DFT results

Sc6AsO12 in R-3 by HSE06 hybrid DFT -> computed band gap in one spin channel 5.75 eV
NaLiNi(PO4)F in P2_1/c by r2SCAN+U -> opposite-spin valence band edge below the VBM 0.29 eV, opposite-spin conduction band edge above the CBM 0.87 eV
Cu4SnGe in Cmcm by r2SCAN meta-GGA -> CIE 1976 lightness 87, color coordinate a* 1, b* (CIELAB color) 6, chroma in the CIE L*a*b* colour space 6
CsOsO4 in I4_1/a by r2SCAN meta-GGA -> total magnetic moment per atom 0.00 Bohr magnetons per atom
BaLaAu2Zn2 in P-3m1 by r2SCAN meta-GGA -> ħω_p (intraband, unscreened) 4.17 eV, minimum unscreened plasma energy over polarizations 2.71 eV, lowest plasmon energy 10.58 eV, −ε_1/ε_2 at 633 nm 1.3, solar energy absorption of an opaque layer 32 %, visible light transmittance of a 10 nm film 44 %
Li6Au5Cd in Immm by r2SCAN meta-GGA -> average QTAIM atomic volume of Li 3.2 Å³, average QTAIM atomic volume of Au 27.9 Å³, average QTAIM atomic volume of Cd 22.9 Å³
Ti4FeIr5 in P4/mmm by r2SCAN meta-GGA -> density of states at the Fermi level 0.78 per eV per atom
Ba2ZnSb2 in Ibam by HSE06 hybrid DFT -> computed E_gap 0.80 eV
La2C2Cl in C2/c by r2SCAN meta-GGA -> stiffness matrix element C44 31.5 GPa, stiffness matrix element C55 30.2 GPa, stiffness matrix element C66 35.7 GPa, stiffness matrix element C15 2.2 GPa, stiffness matrix element C25 -11.6 GPa, stiffness matrix element C35 14.9 GPa
La2CoPd3As4 in P-4m2 by r2SCAN meta-GGA -> volume 19.3 Å³ per atom
B6H10 in Cmc2_1 by r2SCAN+rVV10 -> bulk modulus B 8 GPa
MgCo4Sn6 in I-42m by r2SCAN meta-GGA -> E_f 0.02 eV atom⁻¹
BaTl2 in P63/mmc by r2SCAN meta-GGA -> Ba 5d partial density of states at the Fermi level per eV per Ba atom 0.12, Tl 6s partial density of states at the Fermi level per eV per Tl atom 0.018, Tl 6p partial density of states at the Fermi level per eV per Tl atom 0.094
Y2AgGa3 in P6_3/mmc by r2SCAN meta-GGA -> distance between nearest gallium atoms 2.56 Å, distance between the nearest silver and gallium atoms 2.61 Å, distance between the nearest yttrium and gallium atoms 3.04 Å
Ir3ZnB2 in Pmma by r2SCAN meta-GGA -> intraband plasma frequency 4.79 eV, √⟨v_F²⟩ 6.03 ×10⁵ m/s, ρ_0λ product 13.5 ×10⁻¹⁶ Ω m², ħω_p,min 3.49 eV, maximum plasma frequency 5.65 eV, figure of merit ρλ along the optimal transport axis 9.88 ×10⁻¹⁶ Ω m²
LiMoSiO4 in Cmcm by r2SCAN+U -> electron density-of-states effective mass 1.5 m0, conduction band effective density of states N_c at 300 K 4.8e+19 cm⁻³, ΔE to next CB (same spin) 0.00 eV, valence-band hole effective mass 3.7 m0, valence band DOS mass 3.7 m0, effective density of states for holes at T = 300 K 1.8e+20 cm⁻³